[vdW-DF-C09] TiCuAl (I4mm), V_Cu× defect, 27-atom cell, chemical potentials of the pure elements (remark: doubtful: it includes the strain energy of another functional's geometry): formation energy = 1.3 eV
[r2SCAN] Rh₂PdSn (I4/mmm), V_Pd× defect, 32-atom cell, chemical potentials of the pure elements: formation energy = 0.9 eV
[r2SCAN] TlCdZrF7 (Cmcm), neutral Tl vacancy, 40-atom cell, from the pure elements: formation energy = 3.8 eV
[SevenNet-l3i5 (machine-learned potential)] ordered Hg₀.₇₅Zn₀.₂₅S₀.₅Se₀.₅ (Cmm2), Hg_Zn× defect, 32-atom cell, chemical potentials of the pure elements: formation energy = 1.1 eV
[rVV10] HfSTe (P2₁/m), Cuᵢ× defect, 24-atom cell, chemical potentials of the pure elements: formation energy = 0.8 eV
[PBEsol] ordered In₀.₇₅Al₀.₂₅As₀.₇₅Sb₀.₂₅ (Pm), As_Al× defect, 32-atom cell, chemical potentials of the pure elements: formation energy = 1.7 eV
[SevenNet-l3i5 (machine-learned potential)] Ba₆AgN (R3̄), V_N× defect, 32-atom cell, chemical potentials of the pure elements: formation energy = 1.5 eV
[BEEF-vdW] In8PAs6Sb (Cm), neutral In vacancy (site 3 of 8), 32-atom cell, from the pure elements (remark: doubtful: it includes the strain energy of another functional's geometry): formation energy = 2.7 eV
[PBEsol] ScPt2Ga7 (I4/mmm), neutral Sc-on-Ga antisite (10-fold site), 30-atom cell, from the pure elements: formation energy = -1.1 eV
[r2SCAN] Ti4V3C2N5 (P-1), neutral V vacancy (next to 2 C and 4 N), 28-atom cell, from the pure elements: formation energy = 2.7 eV
[r2SCAN+D3(BJ)] NaAuSe₂ (P2₁/c), Heᵢ× defect, 32-atom cell, chemical potentials of the pure elements (remark: doubtful: it includes the strain energy of another functional's geometry): formation energy = 0.7 eV
[HSE06] Sc6In2N (Fm-3m), neutral N vacancy, 36-atom cell, from the pure elements (remark: doubtful: it includes the strain energy of another functional's geometry): formation energy = 4.6 eV
[HSE06] MgSnSb (P1), V_Sn× defect (site 2 of 2), 24-atom cell, chemical potentials of the pure elements (remark: doubtful: it includes the strain energy of another functional's geometry): formation energy = 1.7 eV
[PET-OMat-S (machine-learned potential)] HfMoSb (I4/mmm), Mo_Hf× defect, 30-atom cell, chemical potentials of the pure elements: formation energy = 1.7 eV
[TM] InGa6AlSb8 (P1), neutral Ga vacancy (site 1 of 6), 32-atom cell, from the pure elements (remark: doubtful: it includes the strain energy of another functional's geometry): formation energy = 1.9 eV
[PET-MAD-S 1.6 (machine-learned potential)] IrPdGe₂ (Pmn2₁), Bᵢ× defect, 32-atom cell, chemical potentials of the pure elements: formation energy = 1.8 eV
[PBEsol] Fr₂TlTaO₄ (Imm2), V_O× defect (5-fold site), 32-atom cell, chemical potentials of the pure elements (remark: doubtful: the cell isn't fully relaxed): formation energy = 5.2 eV
[LAK] Ta₆PtSn (Pm3̄), Pt_Sn× defect, 32-atom cell, chemical potentials of the pure elements (remark: doubtful: it includes the strain energy of another functional's geometry): formation energy = -2.6 eV
[r2SCAN] LaNi4Zn2 (I4/mmm), neutral La vacancy, 28-atom cell, from the pure elements: formation energy = 3.7 eV
[r2SCAN+SOC] Ba₃Mg₂In₇ (C2/m), V_Mg× defect, 36-atom cell, chemical potentials of the pure elements (remark: doubtful: it includes the strain energy of another functional's geometry): formation energy = 0.6 eV
[r2SCAN] Y₂HfIr₃ (P4/mmm), V_Ir× defect (12-fold site), 24-atom cell, chemical potentials of the pure elements: formation energy = 1.5 eV
[PET-OMAD-S (machine-learned potential)] IrNiGe₂ (Pmc2₁), V_Ge× defect (next to 2 Ge, 4 Ir and 2 Ni), 32-atom cell, chemical potentials of the pure elements: formation energy = 2.8 eV
[PET-MAD-S 1.6 (machine-learned potential)] ScZr₃Rh₁₂ (P4/mmm), V_Rh× defect (site 1 of 5), 32-atom cell, chemical potentials of the pure elements: formation energy = 2.1 eV
[HSE06] ordered Sr₀.₅Ca₀.₅CuP (P3̄m1), V_Ca× defect, 24-atom cell, chemical potentials of the pure elements (remark: doubtful: it includes the strain energy of another functional's geometry): formation energy = 4.1 eV
[HSE06] Fe₃PtPdNi₃ (P4mm), Ni_Fe× defect (next to 4 Fe, 4 Ni and 4 Pd), 32-atom cell, chemical potentials of the pure elements (remark: doubtful: it includes the strain energy of another functional's geometry): formation energy = 0.1 eV
[r2SCAN+D3(BJ)] Ca₂InBi₅ (I4/mmm), Inᵢ× defect, 32-atom cell, chemical potentials of the pure elements: formation energy = 1.5 eV
[HSE06] In₂Ga₅As₆Sb (R3m), Ga_In× defect (next to 4 As), 42-atom cell, chemical potentials of the pure elements (remark: doubtful: it includes the strain energy of another functional's geometry): formation energy = -0.3 eV
[r2SCAN] Co₃CuAl₂ (P4mm), V_Al× defect (next to 4 Al, 9 Co and 1 Cu), 24-atom cell, chemical potentials of the pure elements (remark: doubtful: it includes the strain energy of another functional's geometry): formation energy = 2.9 eV
[PET-MAD-S 1.6 (machine-learned potential)] In₂Ga₅P₂As₅ (Imm2), V_In× defect (next to 4 As), 28-atom cell, chemical potentials of the pure elements: formation energy = 3.4 eV
[r2SCAN] BaSr3Zr4O12 (Pm), neutral O vacancy (site 1 of 8), 40-atom cell, from the pure elements: formation energy = 7.1 eV
[N12] Hf2VAuC (P4/mmm), neutral V vacancy, 30-atom cell, from the pure elements (remark: doubtful: it includes the strain energy of another functional's geometry): formation energy = 3.3 eV
[MACE-MPA-0 (machine-learned potential)] Ru2CoNi (P-6m2), neutral Ni-on-Ru antisite, 36-atom cell, from the pure elements: formation energy = -0.1 eV